Simulation summary

Crystal & Space group & System & Functional & Remark & Result \\
\hline
bixbyite In$_{2}$O$_{3}$ & Ia$\bar{3}$ & P interstitial (P$_{\mathrm{i}}$) & HSE06 + a hydrogenic model with r²SCAN's band mass & a lower state may be missing; the host's gap may be too narrow; this method missed its lab check & transition level above valence band (+3/+2) 2.38 eV; transition level below conduction band (+3/+2) 0.23 eV; transition level above valence band (+2/+1) 2.51 eV; transition level below conduction band (+2/+1) 0.10 eV; transition level above valence band (+1/0) 2.58 eV; transition level below conduction band (+1/0) 0.03 eV \\
a-InGaZnO$_{4}$ obtained at a quenching rate of 270 K ps⁻¹ & - & O atom (bonded to 1 In, 1 Ga and 2 Zn; 2.87 Å from the defect) at interstitial H (charge +1; as a hydroxyl; nearest metals Zn at 2.5 Å, Ga at 2.6 Å, In at 2.6 Å, Zn at 2.9 Å and In at 3.1 Å) & r2SCAN & such values missed their lab check; a learned potential made the glass & quadrupole coupling C_Q of ¹⁷O 2.53 MHz; field-gradient asymmetry η 0.75 \\
Ca-Ge co-doped wurtzite AlN with 25% Ca and 25% Ge on the cation sites & - & single-domain, fully relaxed Al$_{24}$Ca$_{12}$Ge$_{12}$N$_{48}$ supercell, one special quasi-random structure & r2SCAN & not checked against measurements & piezoelectric constant e33 1.29 C/m²; piezoelectric constant e31 -0.51 C/m²; piezoelectric constant e15 -0.27 C/m²; piezoelectric constant e31,f of a clamped film -1.03 C/m² \\
Cl_i in a-In-Ga-Zn-O (In:Ga:Zn = 1:2:1) & - & relative to ½Cl$_{2}$ with E$_{F}$ at the conduction band minimum, for a site whose q = -1 configuration is chloride, Cl bridging Zn at 2.41 Å and Ga at 2.43 Å & HSE06 & a learned potential made the glass; not checked against measurements; one site in one model; includes a lasting rearrangement of the glass & formation energy (charge -1) -0.62 eV \\
O adsorbed on clean Pt(111), coverage 7.5 nm⁻² & - & lateral cell area of 0.80 nm² & r²SCAN+rVV10 & a rebuilt layer, which a real surface needn't reach; r2SCAN+rVV10's magnetism here may be an artefact & mean Bader charge before the modification (surface Pt bonded to 1 O of the added atoms) -0.05 e; mean Bader charge after the modification (surface Pt bonded to 1 O of the added atoms) 0.27 e; mean length of the intact back bonds to Pt before the modification (surface Pt bonded to 1 O of the added atoms) 2.782 Å; mean length of the intact back bonds to Pt after the modification (surface Pt bonded to 1 O of the added atoms) 2.804 Å \\
(CH3)2NNH2* → CH3N(CH2)NH2* + H* on Ru(0001) & - & - & optB88-vdW//rev-vdW-DF2 & the same calculation in rev-vdW-DF2 missed its lab check & activation barrier from the adsorbed reactant 0.66 eV; energy of the transition state relative to the gas-phase reactant -1.15 eV \\
aqueous cleavage of the Hf-O bond of Hf(OH)3-OAl(OH)2(H2O) (a cluster model of doped or mixed HfO2) by F⁻ & - & with 3 extra explicit water molecules and 1 M etchant, route where the new group first attaches to the metal & LC-ωPBE-D3(BJ)/SMD//B3LYP-D4 & this method missed its lab check; the metal has fewer neighbors than in many solids, so may react far more easily than its film; the metal may hold too few waters; ωB97M-V's barriers on metals are below measured ones; forms with a further bridge, which can be much lower, were left out & Gibbs energy barrier at 25 °C (largest rise from the reactants or any minimum reached first) 56.7 kJ/mol; log10 of the Eyring rate per bond in s⁻¹ (25 °C, 1 mol/L of etchant) 2.9 \\
Ba-doped SrTiO$_{3}$ perovskite (1 Ba replacing Sr per 4 f.u.) & - & (001) film at 0% biaxial strain, space group Pm, pseudocubic axes a ≤ b, single domain at 0 K and fixed strain & PBEsol & the same calculation in r2SCAN+rVV10 missed its lab check; for one orientation of the dopants; seems to include a switch that may be irreversible; the cell is polar, so this may be a frozen ferroelectric's response; r2SCAN+rVV10 missed a lab check of how strain shifts anatase's soft mode; omits the quantum motion that keeps real SrTiO3 non-polar & polarization induced by 1 MV/cm (normal to the film, in the softer sense) 37.49 μC/cm²; energy density stored at 1 MV/cm (normal to the film, in the softer sense) 3.77 J/cm³ \\
the gas-phase reaction AlH2(OSiMe3) → AlH2 + OSiMe3 & - & - & a collision-limit estimate on ωB97M-V//PBE0-D3(BJ) & not checked against measurements & log10 of an upper bound on the high-pressure rate constant in s⁻¹ (200 °C) -44.8; log10 of an upper bound on the high-pressure rate constant in s⁻¹ (300 °C) -33.8; log10 of an upper bound on the high-pressure rate constant in s⁻¹ (400 °C) -26.1 \\
reaction 3 MoH2Cp2(g) + 1/2 Si2H6(g) → Mo3Si(s) + 6 CpH(g) + 3/2 H2(g) & - & - & CCSD(T) with measured sublimation enthalpies and rev-vdW-DF2's formation energy of the solid & - & reaction enthalpy at 298 K -1.77 eV \\
MoOCl* → MoO* + Cl* on the Si-terminated tetragonal MoSi$_{2}$(112) surface & - & - & rev-vdW-DF2 & - & Mo-Cl distance in the transition state (breaking bond) 3.03 Å; magnitude of the transition state's imaginary frequency (rigid slab) 127 cm-1; net Bader charge on the adsorbate in the transition state -1.27 e; zero-point correction to the forward barrier -0.02 eV \\
an adlayer of CH3O on Al-terminated Al3Ti(110) & - & 1.4 nm² cell & RPBE//rev-vdW-DF2 & not checked against measurements; the surface itself rearranges & mean formation energy per adsorbate (8.6 per nm², against CH4(g), H2O(g) and H2(g)) 0.63 eV; mean formation energy per adsorbate (10.0 per nm², against CH4(g), H2O(g) and H2(g)) 0.73 eV \\
4H-SiC & P6$_{3}$mc & C self-interstitial (C$_{\mathrm{i}}$), 4H polytype, charge 0, spin 1, about Cs symmetry, nucleus: Si with 4 C at 1.78 to 1.88 Å, 2.56 Å from the atom with the most spin & DD-PBE0 on HSE06 geometries & - & net spin on the atom (in its Voronoi cell) 0.079 electrons \\
a-InZnO (In:Zn = 1:5) & - & Zn atom (bonded to 5 O; 3.96 Å from the defect) at interstitial H (charge +1; as a hydroxyl; nearest metals Zn at 2.5 Å, Zn at 2.5 Å, Zn at 2.5 Å, Zn at 2.6 Å and Zn at 2.7 Å) & r2SCAN & such values missed their lab check; a learned potential made the glass & quadrupole coupling C_Q of ⁶⁷Zn 17.3 MHz; field-gradient asymmetry η 0.71 \\
the gas-phase dissociation ZnMe(SiMe3) → ZnMe + SiMe3 & - & - & B2GP-PLYP-D3(BJ)//ωB97X-D3(BJ) & not checked against measurements & bond dissociation energy at 0 K 2.86 eV \\
non-crystalline Al$_{2}$O$_{3}$ with 7.2 surface OH groups per square nanometer & - & reaction MoF6 → MoF5* + F* at a full inhibitor layer of ethanol (bound by EtOH + OH* → C2H5O* + H2O; 5.4 per nm²), less one molecule per cell,, 1.11 nm² slab cell, gas phase at 10 Pa & transition-state theory on optB88-vdW//r²SCAN+rVV10 & not checked against measurements; one patch of a glass that a learned potential made; the slab has a lower form; with estimated vibrations & log10 of the rate constant of the reaction from the adsorbed state in s⁻¹ (400 °C) 2.0 \\